First-principles data

When Zr-doped rutile TiO2 (1 Zr replacing Ti in 8 formula units) (single-domain (001) film, -2% epitaxial strain, C2/m phase, parent rutile axes a ≤ b, T = 0 K, fixed strain) is calculated with DFT (PBEsol) (remark: the same calculation in r2SCAN+rVV10 missed its lab check; functionals disagree on whether it's polar; undoped rutile TiO2 comes out much too soft), the static relative permittivity εr (lowest principal value) is 125, the intermediate principal static relative permittivity is 157 and the static dielectric constant κ along the highest-permittivity principal axis is 422.

We ran DFT (PBEsol) on the band of the antisymmetric deformation of SiH3 bonded to O (2 modes per cell) at the reacting site before the step O-H* + O-SiH3* → (O)2SiH2* + H2 (earlier: SiH3(NiPr2) binds at O-H and loses NiPr2 as HNiPr2) on OH-terminated amorphous SiO2 (4.1 OH nm⁻²) (cell area 1.5 nm²) (remark: such values missed their lab check in r2SCAN+rVV10; one small patch, and a learned potential made the glass) and found that its intensity-weighted centroid of the harmonic frequencies is 908 cm^-1.